First-principles data

amorphous InGaZnO4 of low density (5.24 g/cm³), O atom (bonded to 2 In, 1 Ga and 1 Zn; 3.58 Å from the defect) at an O vacancy holding two H (charge 0; as two H on metals; the missing O was bonded to 2 Ga and 2 Zn; nearest metals Ga at 1.8 Å, Zn at 2.1 Å, Ga at 2.7 Å, Zn at 2.7 Å and Zn at 3.6 Å) by r2SCAN (remark: such values missed their lab check; a learned potential made the glass; includes a lasting rearrangement of the glass) => C_Q (e²qQ/h) of ¹⁷O 2.83 MHz, asymmetry parameter η of the electric field gradient tensor 0.75
the reaction CH* → C* + H* on Al/Sc-terminated Al3Sc(111) by harmonic transition-state theory on r2SCAN+rVV10//rev-vdW-DF2 (remark: the same calculation in rev-vdW-DF2 missed its lab check on barriers) => base-10 logarithm of the forward reaction rate constant in s⁻¹ at 200 °C -2.1, base-10 logarithm of the forward reaction rate constant in s⁻¹ at 300 °C 0.6, base-10 logarithm of the forward reaction rate constant in s⁻¹ at 400 °C 2.5
gas-phase reaction V(NtBu)(NMe2)3 → V(NtBu)(NMe2)2 + NMe2 by PBE0-D3(BJ) (remark: not checked against measurements) => BDE at 298 K 268.6 kJ mol⁻¹, ΔrS(298 K, 1 bar) 208 J/(mol K)
HfCl4 adsorbate on bixbyite Y2O3(111) bearing 9.3 F per nm² from fluorination, coverage 0.52 per nm², intact by HSE06-D3//r2SCAN+rVV10 (remark: not checked against measurements; one of several forms of this termination) => adsorption energy E_ads (negative = exothermic) -2.90 eV
β-Si3N4(0001) (6.0 OH/nm², 6.0 NH/nm²), C atom (in C6H18HfN3; bonded to 3 H and N; one of 6 alike) of the adsorbed product of the step O-H* + Hf(NMe2)4 → O-Hf(NMe2)3* + HNMe2, coverage 0.67 per nm² by HSE06 ΔSCF on r2SCAN+rVV10 geometries (remark: its lab check passed, but had no case like this; the surface is metastable, as it has a lower form; the product may have lower forms) => C 1s BE (vs. E_vac of the adsorbate-free surface, one-point calibration to experiment) 291.07 eV
reaction HCl* + O* → OH* + Cl* on Al-terminated θ-CuAl2(001) by rev-vdW-DF2 (remark: not checked against measurements) => ΔE_rxn (species adsorbed separately) -0.77 eV
the reaction CHC* → C2* + H* on Ru(0001) precovered with 7.9 CO per nm², 1.02 nm² cell by rev-vdW-DF2 (remark: this method missed its lab check on clean surfaces' barriers) => activation energy from the adsorbed reactant 1.66 eV, reverse Ea relative to isolated adsorbed products 0.94 eV, ΔETS relative to the clean surface (gas-phase reference for both) 0.64 eV
clean Ru(0001) compared with amorphous HfO2 with an OH density of 6.7 nm⁻², initial uptake of tricarbonyl(1,3-cyclohexadiene)ruthenium with no inhibitor, precursor at 10 Pa by transition-state theory on r2SCAN+rVV10 (no better than guessing on published processes) (remark: this method missed its lab check on sticking probabilities; first steps on ideal surfaces, not a film's selectivity; one patch of a glass that a learned potential made; this approach missed its lab check on selectivity; uptake on Ru(0001) may be too high) => orders of magnitude by which uptake on Ru(0001) is faster than on HfO2 at 150 °C 10.8, orders of magnitude by which uptake on Ru(0001) is faster than on HfO2 at 250 °C 9.7, orders of magnitude by which uptake on Ru(0001) is faster than on HfO2 at 350 °C 9.0
CF2/a-SiO2 with 4.1 surface Si-CH3 groups per nm², coverage 0.69 per nm², reacted: CHF2 (with H from the surface, on C) by RPBE-D3//r2SCAN+rVV10 (remark: not checked against measurements; one small patch, and a learned potential made the glass; other products may be lower) => reactive adsorption energy E_ads vs. gas-phase adsorbate (more negative = stronger binding) -2.49 eV
one Mo atom filling a single Ti vacancy 4.7 Å beneath the Si-terminated (111) facet of TiSi2 (C54), axes a < b < c by r2SCAN+rVV10 on rescaled rev-vdW-DF2 geometries (remark: the same calculation in rev-vdW-DF2 missed its lab check on pure metals; the clean surface is partly reconstructed) => E_sub (Mo replacing Ti, solid Mo and Ti as references) 0.37 eV
SiH4 on the bare (110) surface of rutile TiO2, coverage 0.87 per nm², reacted: split into SiH3 (on O) and H (on O), 1 Si-H bond opened by r2SCAN+rVV10 (remark: not checked against measurements; electrons probably enter the slab's conduction band, so it's sensitive to the cell and method; depends on the slab's thickness; other products may be lower) => reactive adsorption energy E_ads vs. gas-phase adsorbate (more negative = stronger binding) -1.47 eV
YNi4Si (space group Cmmm, #65), with the a axis shorter than b by r2SCAN + Boltzmann transport (remark: this method missed its lab check) => electrical resistivity due to phonon scattering at 673 K, current along a 46.0 uOhm cm, b-axis phonon-limited resistivity at 673 K 29.0 uOhm cm, phonon-limited electrical resistivity along c at 673 K 37.1 uOhm cm, orientationally averaged phonon-limited resistivity at 673 K 36.1 uOhm cm
pair of neutral Al and Br atoms in vacuum, lowest electronic state found, spin-unrestricted by scalar-relativistic r2SCAN => expectation value of the total spin-squared operator S² at r = 1.1 Å 0.00, expectation value of the total spin-squared operator S² at r = 1.2 Å 0.00, expectation value of the total spin-squared operator S² at r = 1.3 Å 0.00, expectation value of the total spin-squared operator S² at r = 1.4 Å 0.00, expectation value of the total spin-squared operator S² at r = 1.5 Å 0.00, expectation value of the total spin-squared operator S² at r = 1.6 Å 0.00
cubic rocksalt (B1) Al0.83Sc0.17N with 12.5% gadolinium substitution on the cation sublattice, stress-free, one quasi-random Al34Sc8Gd6N48 cell by r2SCAN+rVV10 (remark: the same calculation in HSE06 missed its lab check; 4f levels left out) => calculated VBM–CBM gap (counting any defect levels) 1.53 eV
a-In–Ga–Zn–O with cation ratio In:Ga:Zn = 2:1:1, O atom (bonded to 1 In, 1 Ga and 1 Zn at 1.82 to 2.06 Å), defect-free, quenched sample 7 by r2SCAN with semicore states (remark: such values missed their lab check; a learned potential made the glass) => C_Q (e²qQ/h) of ¹⁷O 5.22 MHz
a single Mo adatom on one layer of pseudomorphic Cu on Rh(111) by PBEsol (remark: the adatom is metastable, as it's lower once it enters or rearranges the surface; it's partly embedded in the top layer; the added element's arrangement is assumed) => energy change upon incorporation by exchange with a surface atom -1.478 eV
gas-phase reaction SiMe3(OMe) + HF → SiMe2F(OMe) + CH4 by PBE0-D3(BJ) => imaginary frequency of the transition state (absolute value) 827 cm^-1, d(F-H) of the breaking bond in the transition state 1.231 Å, d(Si-C) of the breaking bond in the transition state 2.157 Å, d(C-H) of the forming bond in the transition state 1.294 Å, d(Si-F) of the forming bond in the transition state 2.044 Å
isolated slab with 5 metal-atom layers built from bulk P21/c Hf0.5Zr0.5O2 in the (-111) orientation, Hf and Zr in alternate planes, with 1 HCl taken up on each face per 44 Å² cell by r2SCAN+rVV10 (remark: not checked against measurements) => vertical distance from cation layer 1 to cation layer 2, counted from the surface and averaged over the upper and lower faces 3.130 Å, vertical distance from cation layer 2 to cation layer 3, counted from the surface and averaged over the upper and lower faces 3.149 Å
hydroxylated MgO(111), with 13.1 bridging OH per nm², band of the O-H stretch of weakly hydrogen-bonded OH bonded to Hf and three Mg (2 modes per cell) at the reacting site after the step O-H* + HfCl4 → O-HfCl3* + HCl, 0.9 nm² cell by rev-vdW-DF2 (remark: the product may have lower forms) => mean internuclear distance r of the bonds taking part in the stretch 0.979 Å
wurtzite AlN, Vac_{N}–C_{N} pair, charge +1, spin 1/2, about Cs symmetry, nucleus: C with 4 Al at 1.85 to 1.99 Å, part of the defect, 4.44 Å from the atom with the most spin by HSE06 => ¹³C hyperfine tensor eigenvalue with the smallest absolute value 7.60 MHz, middle principal component of the carbon-13 HFC tensor (ordered by magnitude) 7.90 MHz, ¹³C hyperfine principal value Azz (largest in magnitude) 41.9 MHz, core-polarization correction to the ¹³C Fermi-contact hyperfine coupling -12.8 MHz
Li2La2Ge3 (space group Cmcm), r2SCAN structure, axes a < c < b by r2SCAN + Boltzmann transport with a constant mean free path (remark: this method missed its lab check; the bands' parts of the mean Hall coefficient nearly cancel, so unequal scattering could change even its sign; so anisotropic that a polycrystal's value can lie far from the mean) => 1/(e·abs(mean RH)) at 295 K 0.667 ×10²² cm⁻³, Hall mobility per nanometre of carrier mean free path (T = 295 K) 1.26 cm² V⁻¹ s⁻¹
Al (space group Fm-3m, #225), decohesion at a (111) layer of molybdenum atoms substituting for aluminum, 3.63 Mo per nm² or 1 per 4 primitive cells of the plane, neutral cell, cut between atomic planes 2.30 Å apart by r2SCAN (remark: not checked against measurements) => change in the work of rigid separation from the pure host value, per molybdenum atom 0.65 eV, σ_max of the rigid traction–separation curve 16.4 GPa, relative shift of the maximum traction from the pure-crystal value 20.6 %
free-standing slab model of the (011) surface of polar orthorhombic Pmn2_1 HfO2 containing 5 cation layers, indexed on a 3.4 × 5.1 × 3.8 Å cell, in-plane lattice relaxed, with areas as cut, bare, faces named by its polarization as cut by r2SCAN+rVV10 (remark: not checked against measurements; the film left that phase as it relaxed, and what it became depends on the search) => average cation Bader charge in cation layer 1 (counted from the positive polar surface) 2.62 e, average cation Bader charge in cation layer 2 (counted from the positive polar surface) 2.65 e, average cation Bader charge in cation layer 3 (counted from the positive polar surface) 2.65 e, average cation Bader charge in cation layer 4 (counted from the positive polar surface) 2.65 e, average cation Bader charge in cation layer 5 (counted from the positive polar surface) 2.62 e
complex of one oxygen vacancy and 2 hydrogen atoms near the a-HfO2/a-In2O3 interface, 5.4 Å into the amorphous HfO2 from interface 1 by HISS (remark: one site in one model; a nearby site is lower; a lower state of another sort isn't counted; a lower structure may be missing; the passivant doesn't stay bonded at the defect; not checked against measurements) => passivation reaction energy referenced to H2 molecules, with the Fermi level at mid-gap of amorphous In2O3 (negative = exothermic) -4.05 eV
gas-phase dissociative electron attachment e⁻ + Hf(OMe)3(SMe) → Hf(OMe)2(SMe)⁻ + OCH3 by r2SCAN-D4//ωB97X-D3(BJ) (remark: not checked against measurements) => reaction threshold energy from thermochemistry at 0 K 4.68 eV
thermal ALD of RhSi on Si-terminated MnP-type RhSi(011) (axes b < a < c) from RhCp(CO)2, then SiH4, doses: 10 Pa for 2 s then 100 Pa for 10 s, with 5 s purges by a mean-field microkinetic model on optB88-vdW//rev-vdW-DF2 (worse than guessing on published processes) (remark: this model missed its lab check; the model has no sink for the precursor's carbon, so any that stays limits growth; self-limited growth, with solid SiC favoured) => net Rh loading per cycle at T = 300 °C 1.6 atoms/nm², net Si loading per cycle at T = 300 °C 2.1 atoms/nm²
breaking of the Si-N bond by HF2⁻(aq) in SiN_x modeled as the cluster SiH(OH)2-NHSiH3, 3 further explicit waters, etchant at 1 mol/L, associative path by ωB97M-V/SMD//B3LYP-D4 (remark: this method missed its lab check) => ΔEel(separated reactants → reactant complex) -54.8 kJ mol⁻¹, electronic energy of transition state 1 (silicon–fluorine bond formation) referenced to the infinitely separated reactants -25.4 kJ mol⁻¹, electronic energy of adduct IM1 with respect to the separated reactants -42.1 kJ mol⁻¹, TS2 electronic energy (2 × H transfer, vs. free reactants) -19.3 kJ mol⁻¹, electronic energy of the adduct intermediate IM2 with respect to the separated reactants -81.8 kJ mol⁻¹, ΔE(TS3, Si–N cleavage) relative to isolated reactants -69.6 kJ mol⁻¹
a-In–Ga–Zn–O with cation ratio In:Ga:Zn = 1:3:6, O atom (bonded to 4 Zn; 2.95 Å from the defect) at an O vacancy holding one H (charge +1; as H on metal; the missing O was bonded to 1 Ga and 2 Zn; nearest metals Ga at 1.8 Å, Zn at 1.9 Å, Zn at 2.3 Å, Zn at 2.6 Å and Ga at 3.3 Å) by HSE06 on r2SCAN geometries (remark: such values missed their lab check; a learned potential made the glass) => C_Q (e²qQ/h) of ¹⁷O 2.44 MHz
gaseous AlMe2I, name: iododimethylaluminium by CCSD(T)//ωB97X-D3(BJ) (remark: not checked against measurements) => AEA 0.61 eV, VDE (anion) 1.52 eV
single nitrogen atom on the (111) face of iridium by RPBE (remark: the same calculation in r2SCAN+rVV10 missed its lab check on barriers) => hopping diffusion barrier E_hop along the lowest-barrier direction 0.638 eV
gaseous TaO(OMe)3⁻, doublet, anion of: trimethoxooxotantalum by ωB97X-D3(BJ) (remark: the ion is at best metastable) => q_Hirshfeld(Ta) 0.55 e, Hirshfeld charge on the terminal O atom bonded to the central Ta -0.52 e, least positive Hirshfeld partial charge on a methoxide ligand -0.35 e, most positive Hirshfeld (stockholder) charge on a coordinated methoxy group -0.34 e, Hirshfeld spin population ρ_spin(Ta) 0.80, spin population (Hirshfeld) of the terminal oxygen attached to the central tantalum 0.02
second transition state in the aqueous cleavage of the Ge-H bond of Ge(OH)3-H by water, 3 further explicit waters, in pure water, associative path; at this point: Ge-H breaks and H transfer by B3LYP-D4/C-PCM => Ge(central)–H(leaving) bond length 1.827 Å, magnitude of the imaginary wavenumber 577 cm^-1